DFT-LDA gives a 2D sheet of Pb<sub>2</sub>CaO<sub>2</sub>Cl<sub>2</sub> an electron affinity (EA) of 3.45 eV.
BEEF-vdW gives ZrSc<sub>4</sub>N<sub>4</sub> in I4/m, tetragonal a DOS within ~0.2 eV of E<sub>F</sub> of 0.326 states/eV per atom.
HSE06 hybrid DFT gives the RhCaSi(100) surface in P4/nmm, tetragonal (film 6.1 angstroms in thickness) (remark: doubtful) a DOS within ~0.2 eV of E<sub>F</sub> of 0.536 states/eV per atom.
rVV10 predicts that the (100) surface of Sc2SnO2 in I4/mmm (5.3 Å film) has a specific surface energy of 1.09 J/m².
DFT-LDA predicts that the IrVNbTi(110) surface in F-43m, cubic (film 8.7 angstroms in thickness) (remark: doubtful: it includes the strain energy of another functional's geometry) has a specific surface energy of 3.04 J/m².
HSE06 hybrid DFT predicts that Cd<sub>2</sub>MgSTe<sub>2</sub> in Cm, monoclinic has a calculated maximum gap around the Fermi energy of 1.870 eV and a calculated energy gap between occupied and unoccupied states of 1.870 eV.
DFT (PBEsol) predicts that the Pd<sub>3</sub>Co(11-20) surface in R-3m, rhombohedral (film 6.7 angstroms in thickness) has a DOS within ~0.2 eV of E<sub>F</sub> of 1.165 states/eV per atom, a spin polarisation in the vicinity of the Fermi level of -45.26 % and a maximum spin magnetic moment on a single atom of 2.083 μB.
GAM gives the (11-20) surface of Ge3Si2C in P3m1 (7.3 Å film) a DOS within ~0.2 eV of E<sub>F</sub> of 0.176 states/eV per atom.
MVS predicts that a manganese-on-ruthenium substitution (Mn<sub>Ru</sub>) (6-fold site) in Ru<sub>7</sub>Sc<sub>4</sub>Ge<sub>6</sub> in Im-3m, cubic (site fraction 1/14) (remark: doubtful) has a cell spin magnetic moment of 0.668 μB.
r2SCAN meta-GGA gives PbCO2Cl in C2/m a calculated maximum gap around the Fermi energy of 3.272 eV and a calculated energy gap between occupied and unoccupied states of 3.272 eV.
DFT (PBEsol) predicts that Cr in Im-3m, cubic has a lattice parameter a of 2.815 Å. As measured, Cr (Im-3m) has a = 2.885 Å (annealed, X-ray diffraction).
r2SCAN meta-GGA predicts that P substituting for Zn (site 1 of 2) in Zn3V2O8 in Cmce (1 in 6) (remark: doubtful) has a maximum spin magnetic moment on a single atom of 1.127 μB.
MVS predicts that a lead-on-aluminum substitution (Pb<sub>Al</sub>) (site 4 of 4) in Al<sub>9</sub>NbTa<sub>2</sub> in I4/mmm, tetragonal (site fraction 1/36) has a DOS within ~0.4 eV of E<sub>F</sub> of 0.144 states/eV per atom.
MACE-MPA-0 (machine-learned potential) gives the MoScO<sub>2</sub>(11-20) surface in R-3m, rhombohedral (film 7.6 angstroms in thickness) a specific surface energy of 0.84 J/m².
HSE06 hybrid DFT gives a (001)-oriented slab of InTi (~10 Å thick ({10-10} of the parent hexagonal lattice), outermost In replaced by Cd) (remark: doubtful) a vacuum work function of 4.25 eV.
SCAN+rVV10 predicts that a gallium-on-germanium substitution (Ga<sub>Ge</sub>) in HfSnGe<sub>2</sub>O<sub>7</sub> in C2, monoclinic (16.7% Ga substitution) has a cell spin magnetic moment of 1 μB and a maximum spin magnetic moment on a single atom of 0.352 μB.